Simulation summary

With PBEsol on r2SCAN geometries, we obtain for one impact of a neutral 6.8 eV Xe atom on clean Pt(111) (incident axis tilted 30° from the surface normal, two top-layer Pt atoms 0.83 and 1.94 Å off axis, slab T = 0 K, at the time step of largest force on the projectile) (remark: not checked against measurements; one trajectory, not a mean) a potential energy relative to the slab at rest and the projectile at infinity of 3.39 eV.
Calculations on one impact of a neutral 8 eV He atom on clean W(100) (incident along the normal, on a line that passes 1.18 Å from W at the top and 1.79 Å from W at the top, slab at 0 K, at the moment of the greatest force on the projectile) with RPBE on r2SCAN geometries (remark: not checked against measurements; one trajectory, not a mean) yield a potential energy relative to the slab at rest and the projectile at infinity of 5.22 eV.
Calculations on one impact of a neutral 25 eV Ar atom on initially bare Si(100), with buckled dimers (p(2×2)), after adding 13.5 F per nm² (incident along the normal, aimed at a point 0.1 Å from the highest Si atom, on a line that passes 1.30 Å from F 0.8 Å above the top and 1.50 Å from F 0.6 Å above the top, slab at 0 K, at the moment of the greatest force on the projectile) with RPBE on r2SCAN geometries (remark: not checked against measurements; one trajectory, not a mean) yield a potential energy relative to the slab at rest and the projectile at infinity of 13.52 eV.
Calculations on one impact of a neutral 25 eV He atom on one-layer-thick 2D MoS2 (incident along the normal, on a line that passes 1.44 Å from S at the top and 1.89 Å from S at the top, slab at 0 K, at the moment of the greatest force on the projectile) with RPBE on r2SCAN geometries (remark: not checked against measurements; one trajectory, not a mean) yield a potential energy relative to the slab at rest and the projectile at infinity of 5.15 eV.
Calculations on one impact of a neutral 35 eV Ar atom on free sheet of graphene (incident along the normal, on a line that passes 1.10 Å from C at the top and 1.11 Å from C at the top, slab at 0 K, at the moment of the greatest force on the projectile) with r2SCAN+rVV10 on r2SCAN geometries (remark: not checked against measurements; one trajectory, not a mean) yield a potential energy relative to the slab at rest and the projectile at infinity of 17.67 eV.
Calculations on one impact of a neutral 5 eV H atom on clean Mo(110) (at normal incidence, aiming point 0.1 Å from the highest Mo atom, line of incidence 0.10 Å from surface Mo and 1.47 Å from Mo at a depth of 2.1 Å, substrate at 0 K, when the force on the projectile peaks) with r2SCAN+rVV10 on r2SCAN geometries (remark: not checked against measurements; one trajectory, not a mean; leaves out the loss to the electrons, which may be larger) yield a potential energy relative to the slab at rest and the projectile at infinity of 4.93 eV.
Calculations on one impact of a neutral 15 eV Ar atom on amorphous SiO2 with a free OH surface concentration of 1.4 × 10¹⁴ cm⁻² (incident along the normal, aimed at a point 0.1 Å from the middle of the widest gap between the top atoms, on a line that passes 0.78 Å from O 3.4 Å below the top and 1.48 Å from Si 3.7 Å below the top, slab at 0 K, at the moment of the greatest force on the projectile) with HSE06 on r2SCAN geometries (remark: not checked against measurements; one trajectory, not a mean; a learned potential made the glass) yield a potential energy relative to the slab at rest and the projectile at infinity of 5.44 eV.
With RPBE on r2SCAN geometries, we obtain for one impact of a neutral 35 eV Ar atom on fluorinated (-111) facet of m-HfO2 carrying 18.3 F per nm² (incident along the normal, aimed at a point 0.1 Å from the middle of the widest gap between the top atoms, on a line that passes 1.73 Å from F 1.0 Å above the top and 1.85 Å from F 0.3 Å above the top, slab at 0 K, at the moment of the greatest force on the projectile) (remark: not checked against measurements; one trajectory, not a mean) a potential energy relative to the slab at rest and the projectile at infinity of 26.31 eV.
With RPBE on r2SCAN geometries, we obtain for one impact of a neutral 25 eV Ar atom on bare Si0.5Ge0.5(100)-p(2×2) with asymmetric dimers (incident along the normal, aimed at a point 0.1 Å from the middle of the widest gap between the top atoms, on a line that passes 0.51 Å from Ge 2.9 Å below the top and 1.52 Å from Ge 4.3 Å below the top, slab at 0 K, at the moment of the greatest force on the projectile) (remark: not checked against measurements; one trajectory, not a mean) a potential energy relative to the slab at rest and the projectile at infinity of 16.08 eV.